[hybrid DFT (HSE06)] Ni₂TiHf(112̄0) surface [R3̄m, no. 166], film thickness 4.1 Å: calculated E_gap = 0.00 eV